When CaAs$_{2}$N$_{4}$ [Cc, no. 9] is calculated with r²SCAN, the volume is 13.7 A^3/atom.

When MoCuNi$_{2}$ [I4/mmm, no. 139] is calculated with r²SCAN, the phonon-limited basal-plane resistivity at room temperature is 48.37 micro-ohm cm, the ρ$_{ph}$(300 K) along c is 56.89 micro-ohm cm, the electron-phonon interaction constant lambda is 0.592 and the electron MFP at room temperature is 2.196 nm.

We ran HISS+SOC on kesterite Cu2ZnSnSe4 [I-4] and found that its theoretical E$_{g}$^dir is 1.087 eV. In experiments on it, the band gap is 1.05 eV (single crystal, electrolyte electroreflectance).

We ran rVV10 on V3PtS3Se5 [P3m1] and found that its density of electronic states g(E) within roughly 0.4 eV on either side of the Fermi level is 0.630 states/eV per atom, its spin polarisation of the electronic states near the Fermi level is 64.13 % and its maximum atom-resolved spin moment is 1.143 μ_B.

We ran r²SCAN on RuCuAl [P-3m1, no. 164] and found that its crystallographic density D$_{x}$ is 8.267 g/cm3, its mean nearest-neighbor separation is 2.507 Å, its length of lattice vector a is 4.205 Å, its c is 5.026 Å and its average distance from the Ru site to its 14 nearest neighbors is 2.726 Å.

When Pb$_{2}$Ge$_{2}$SeTe$_{3}$ [R-3m, no. 166] is calculated with HSE (remark: doubtful: it includes the strain energy of another functional's geometry), the enthalpy of formation is -0.24 eV atom⁻¹.

We ran r²SCAN on Y$_{4}$Ru$_{3}$In [P4/mmm, no. 123] (constrained to the Sc$_{4}$Ru$_{3}$In lattice) and found that its mean nearest-neighbor separation is 2.815 Å and its average distance from the Y site to its 13 nearest neighbors is 2.990 Å.

When PdSiGe [Pmn2$_{1}$, no. 31] is calculated with GGA-PBEsol, the lowest Γ-point phonon frequency excluding acoustic modes (imaginary reported as negative) is 55.99 1/cm.